DFT results

Calculations on Ti2InN MAX phase with PBEsol yield a density of states within about 0.2 eV of the Fermi level of 0.557 states/eV per atom.
Calculations on double perovskite Ba2MgUO6 with HSE06 yield a theoretical band gap of 3.95 eV.
With SG4, we obtain for Ba2SrAu in Pmmn, No. 59 a theoretical band gap of 0.00 eV.
In experiments on SrZrO3 (perovskite, Pnma), the Young's modulus is 170 GPa. Calculations on SrZrO3 in R-3 with r2SCAN yield a shear modulus (Hill average) of 52.33 GPa, a Young's modulus (Hill average) of 137.8 GPa, an elastic constant C11 of 237.2 GPa, an elastic constant C12 of 123.0 GPa and an elastic constant C13 of 72.41 GPa.
Calculations on KSeO2F in P21/m, No. 11 with HSE06 yield a theoretical smallest direct gap of 4.807 eV.
With MACE-MPA-0 (machine-learned potential), we obtain for Ca2Au2GaSn3 in Cm (at 0.5 GPa) a volume of 23.7 Å³/atom.
With PBEsol, we obtain for CoAg in R-3m, No. 166 (spins alternating (10-11) planes) a density of 10.14 g/cm³ and a mean distance to the nearest neighbour of 2.626 Å.
With HSE06+BSE, we obtain for CmCl3 in P63/m, No. 176 (+1.2% shear strain between [11-20] and [1-100]) (remark: doubtful) a binding energy of the lowest direct exciton of 1.016 eV, an energy of the lowest bright exciton of 4.867 eV and a refractive index at 589 nm with excitons of 2.017.
With SCAN, we obtain for TaMo2S4 in C2/m, No. 12 (on the lattice of VMo2S4) a density of states within about 0.2 eV of the Fermi level of 0.458 states/eV per atom.
Calculations on BaMgAsH in P4/nmm with PBEsol+D3 yield an elastic constant C13 of 29.24 GPa, an elastic constant C33 of 40.16 GPa, an elastic constant C44 of 35.06 GPa, a Poisson's ratio (Hill average) of 0.216, a longitudinal speed of sound in a polycrystal of 4.130 km/s and a transverse speed of sound in a polycrystal of 2.484 km/s.
With PBEsol, we obtain for ScGaN2 in P3m1 (at 3 GPa) a volume of 12.6 Å³/atom.
Calculations on Fe2CoPt in P-6m2, No. 187 with MACE-MPA-0 (machine-learned potential) (remark: without LO-TO splitting) yield a highest zone-center phonon of 208 cm-1.
In experiments on unstrained W (Im-3m), the band gap is 0 eV (a metal, no gap). With HSE06, we obtain for W in Im-3m, No. 229 (-0.75% uniaxial strain along [111]) a theoretical band gap of 0.00 eV.
With PET-OMAD-S (machine-learned potential), we obtain for Ga2TeS in P4/mmm a volume of 21.3 Å³/atom.
Calculations on MnFe11Pt4Pd2Ni2 in I4mm, No. 107 with r2SCAN yield a magnetic moment of 2.04 μB/atom.
With PBEsol, we obtain for HfZrMo4O16 in C2 (+1% biaxial strain in the (001) plane) a volume of 13.0 Å³/atom.